Simulation summary

triclinic MoSb₂O₆ (P1̄, no. 2) by an optimally tuned hybrid (PBE-based, with a spin-orbit correction) -> calculated band gap indirectness (E_dir − E_g) from the optimally tuned hybrid 0.00 eV
rhombohedral In₆Cu₃TlGeSe₁₃ (R3, no. 146) by an optimally tuned hybrid (PBE-based, with a spin-orbit correction) -> calculated band gap indirectness (E_dir − E_g) from the optimally tuned hybrid 0.00 eV
monoclinic Ga₃Ca₂Si₃O₁₂F (P2₁/m, no. 11) by an optimally tuned hybrid (PBE-based, with a spin-orbit correction) -> calculated band gap indirectness (E_dir − E_g) from the optimally tuned hybrid 0.03 eV
Sb4TeS5 (Pmn21) by an optimally tuned hybrid (PBE-based, with a spin-orbit correction) -> calculated band gap indirectness (E_dir − E_g) from the optimally tuned hybrid 0.12 eV